Computed values

Q: What does r2SCAN give for AlNbZr2 (#63)?
A: The N(EF) is 0.74 per eV per atom.

Task: estimate the r²SCAN+rVV10 result for CrCuTe4 (#12).
Answer: Cr quadrupolar coupling constant CQ (absolute value) 5.18 MHz and Cr NQR frequency ν_NQR (highest line) 2.60 MHz

Task: estimate the r2SCAN result for Mg6Ir2Zn (P42/mnm).
Answer: λ_dip (reflectance) 410 nm and reflectivity at the bottom of the spectral dip 50 %

Task: estimate the r²SCAN+rVV10 shifted to the HSE06 gap result for CsRbAu2ZrTe4 (P2).
Answer: n∞ 2.71, electronic contribution to the dielectric constant 7.35, refractive index n (λ = 589 nm) 3.27, birefringence Δn at long wavelengths 0.080, birefringence at 589 nm 0.091 and direct optical absorption onset E_onset at 1 μm⁻¹ 2.14 eV

Task: estimate the r2SCAN result for Mo6Ti (#166).
Answer: bare conduction-electron plasma energy Ep 6.18 eV, lowest principal unscreened plasma frequency 5.77 eV, energy of the lowest plasmon mode 11.17 eV, −Re(ε)/Im(ε) at a wavelength of 633 nm 0.12, solar absorptance αs (opaque) 33 % and visible light transmission (VLT) through a 10 nm film 14 %

Q: What does r²SCAN+rVV10 shifted to the HSE06 gap give for CdCON2H4Cl2 (#2)?
A: The n∞ is 1.71, the electronic contribution to the dielectric constant is 2.93, the refractive index n (λ = 589 nm) is 1.74, the birefringence Δn at long wavelengths is 0.109, the birefringence at 589 nm is 0.114 and the Vd is 45.

Task: estimate the r2SCAN result for Y2ReB6 (Pbam).
Answer: mean Bader charge on yttrium atoms 1.72 e, mean Bader charge on rhenium atoms 0.20 e and mean Bader charge on boron atoms -0.61 e

Task: estimate the r²SCAN+U result for Eu2CoS2O14Te2 (#2).
Answer: PDOS(EF) of europium 5d orbitals per eV per atom of Eu 0.017, PDOS(EF) of europium 4f orbitals per eV per atom of Eu 2.67, PDOS(EF) of cobalt 3d orbitals per eV per atom of Co 0.41, PDOS(EF) of tellurium 5s orbitals per eV per atom of Te 0.003, PDOS(EF) of tellurium 5p orbitals per eV per atom of Te 0.021 and PDOS(EF) of sulfur 3p orbitals per eV per atom of S 0.002

Q: What does GW (G0W0 from r²SCAN) give for BiSrO2I (#63)?
A: The computed smallest direct gap is 5.01 eV, the quasiparticle renormalization factor Z at the VBM is 0.78, the quasiparticle residue at the bottom of the conduction band is 0.83, the computed E_gap with SO coupling is 4.40 eV and the computed minimum vertical band gap in the presence of SOC is 4.60 eV.

Task: estimate the r2SCAN result for TaZr3C2N2 (#166).
Answer: number of 2p electrons per nitrogen atom in filled states 4.2 and occupied N 2p band center relative to the Fermi level -5.16 eV

Task: estimate the r2SCAN result for AlIn8Ca2 (#123).
Answer: average Bader volume per Ca atom 14.7 Å^3, average Bader volume per In atom 29.6 Å^3 and average Bader volume per Al atom 16.5 Å^3

Task: estimate the HSE06 result for RhSCl (#156).
Answer: computed energy gap 2.40 eV

Q: What does r2SCAN give for AlGa5Zn (#123)?
A: The worst-axis ρ0λ is 10.2 ×10⁻¹⁶ Ω m².

Task: estimate the r2SCAN result for In6Zn7 (#166).
Answer: minimum Zn–Zn interatomic distance 2.49 angstrom, dNN(Zn–In) 2.98 angstrom and minimum In–In interatomic distance 3.14 angstrom

Q: What does r²SCAN+rVV10 give for YLaSb2 (#166)?
A: The mean Bader charge on lanthanum atoms is 1.59 e, the mean Bader charge on yttrium atoms is 1.75 e and the mean Bader charge on antimony atoms is -1.67 e.

Q: What does r2SCAN give for GaTi4Si (#124)?
A: The Im ε_inter at ħω = 3 eV is 12 and the Im ε_inter at ħω = 5 eV is 10.

Measurements on KMnCl3 (tetragonal perovskite) find a density of 2.67 g/cm³ (flotation in toluene).
Task: estimate the r²SCAN+U result for potassium manganese chloride (#62).
Answer: modulus of rigidity (G) 13.1 GPa, Young's modulus of elasticity 33.3 GPa, transverse contraction ratio 0.27, crystal density 2.70 g/cm3, inverse volume compressibility 24.2 GPa and universal elastic anisotropy (AU) 0.54

Q: What does r²SCAN+rVV10 give for C18H17Cl2NO5 (#1)?
A: The dNN(C–H) is 1.08 angstrom, the dNN(C–O) is 1.21 angstrom, the dNN(O–N) is 1.23 angstrom, the minimum C–C interatomic distance is 1.38 angstrom and the dNN(C–Cl) is 1.80 angstrom.

Task: estimate the r2SCAN result for Y2O(CN2)2 (C2/c).
Answer: number of 2p electrons per nitrogen atom in filled states 3.9 and mean energy of the filled nitrogen 2p states measured from the valence band edge -3.16 eV

Task: estimate the r2SCAN result for GaRhNiLaP (#129).
Answer: number of 4d electrons per rhodium atom in filled states 8.3, occupied Rh 4d band center relative to the Fermi level -3.25 eV, number of 4s electrons per gallium atom in filled states 1.1, occupied Ga 4s band center relative to the Fermi level -6.45 eV, number of 4p electrons per gallium atom in filled states 2.3 and occupied Ga 4p band center relative to the Fermi level -2.94 eV

Q: What does HSE06 give for TiV2O4 (Fd-3m)?
A: The largest unsigned sphere-projected magnetic moment among vanadium sites is 2.15 μB.

Task: estimate the r2SCAN result for Pt3RhY2Ge4 (#115).
Answer: modulus of rigidity (G) 41.6 GPa, Young's modulus of elasticity 114 GPa, transverse contraction ratio 0.37, crystal density 10.6 g/cm3, inverse volume compressibility 149 GPa and universal elastic anisotropy (AU) 0.77

Task: estimate the r2SCAN result for AlGa2Au4Ca (#166).
Answer: number of 3p electrons per aluminum atom in filled states 2.3 and occupied Al 3p band center relative to the Fermi level -4.74 eV

Q: What does r2SCAN give for Rb2(NH3)2C2 (C2/m)?
A: The modulus of rigidity (G) is 7.5 GPa, the Young's modulus of elasticity is 19.9 GPa, the transverse contraction ratio is 0.32, the crystal density is 2.53 g/cm3, the inverse volume compressibility is 16.4 GPa and the universal elastic anisotropy (AU) is 3.3.